DFT results

Calculations on FeYAsS in P4/nmm, No. 129 with PBE yield a density ρ of 5.285 g/cm^3, a mean nearest-neighbor separation of 2.529 angstrom, an a-axis lattice constant of 4.449 angstrom, a length of lattice vector c of 7.990 angstrom and an Y-site bond length averaged over the 4 nearest neighbours of 2.660 angstrom.

With PBE, we obtain for InGa2SbAs2 in P3m1, No. 156 a density ρ of 5.224 g/cm^3, a mean nearest-neighbor separation of 2.572 angstrom, an a-axis lattice constant of 4.287 angstrom, a length of lattice vector c of 10.50 angstrom and a Sb-site bond length averaged over the 4 nearest neighbours of 2.662 angstrom.

Calculations on ReNa2Cl6 in R-3 with rVV10 (remark: not the ground state) yield a density ρ of 3.389 g/cm^3, a mean nearest-neighbor separation of 2.474 angstrom, an a-axis lattice constant of 6.694 angstrom, a length of lattice vector c of 16.85 angstrom and a Na-site bond length averaged over the 3 nearest neighbours of 2.756 angstrom.

With PBEsol, we obtain for intermetallic MoWNi in P3m1, No. 156 a density ρ of 13.29 g/cm^3, a mean nearest-neighbor separation of 2.634 angstrom, an a-axis lattice constant of 2.695 angstrom, a length of lattice vector c of 6.720 angstrom and a W-site bond length averaged over the 12 nearest neighbours of 2.736 angstrom.

With PBE, we obtain for Al2TeO6 in P-421m, No. 113 a density ρ of 4.956 g/cm^3, a mean nearest-neighbor separation of 1.889 angstrom, an a-axis lattice constant of 4.551 angstrom and a length of lattice vector c of 8.983 angstrom.

Calculations on HgAsSe2 in R-3m, No. 166 with PBE yield a density ρ of 7.557 g/cm^3, a mean nearest-neighbor separation of 2.823 angstrom, an a-axis lattice constant of 3.996 angstrom, a length of lattice vector c of 20.66 angstrom and an As-site bond length averaged over the 6 nearest neighbours of 2.762 angstrom.

With r2SCAN, we obtain for CdZnO2 (cadmium zinc oxide) in Cm, No. 8 (Cm ordered phase, 50% dissimilar pairs) a density ρ of 6.198 g/cm^3 and a mean nearest-neighbor separation of 2.021 angstrom.

Calculations on Pb2HfTiO6 (lead hafnium titanium oxide) in P4mm, No. 99 (biaxial ε∥ = +0.75%, (100) plane) with PBE yield a density ρ of 8.716 g/cm^3, a mean nearest-neighbor separation of 2.058 angstrom, a shortest O–neighbor distance in the first coordination shell of 1.756 angstrom, a d_max from O to its first coordination shell of 2.091 angstrom and an εzz (z normal to the (100) plane) of -0.443 %.